Computed values

The Re_Al defect in GaAl3P4 (P-43m) (chemically ordered alloy) was studied in HSE06, where its distance between Re and its nearest neighbor P in the -1 charge state equals 2.31 Å and its off-centre displacement of the Re atom at charge -1 equals 0.06 Å.